First-principles data

compound & case & method & remark & relative energy with respect to the ferroelectric Pca2_1 phase [meV per formula unit] \\
\hline
monoclinic (P21/c) Hf0.5Zr0.5O2 with La on 12.5% of the cation sites and compensating vacancies on 3.12% of the O sites & stress-free, one quasi-random Hf14Zr14La4O62 cell & GGA-PBEsol & not checked against measurements & -15.6 \\